First-principles data

dissociation of adsorbed SiH3Cl into adsorbed SiH3 and Cl on CO-precovered Ni/Si-terminated NiSi(111) (8.6 CO/nm²), periodic surface cell of 1.16 square nanometres by r2SCAN+rVV10//rev-vdW-DF2 (remark: not checked against measurements; the surface itself rearranges; the layer rearranges into a higher form than its reference, and a lower one may exist) → ΔE_rxn (species adsorbed separately) -0.31 eV